DFT results

When an As vacancy with added O near the interface of Al2O3 on cation-terminated In0.5Ga0.5As(001) (2.0 Å into the In0.5Ga0.5As from interface 1, the upper cation-terminated (001) face of In0.5Ga0.5As against Al2O3) is calculated with TASK (remark: one site in one model; a metastable level in HSE06; includes a wider rearrangement of the stack; the same calculation in HSE06 missed its lab check), the thermodynamic charge transition level ε(0/-1) referenced to the In0.5Ga0.5As valence band maximum is 0.62 eV.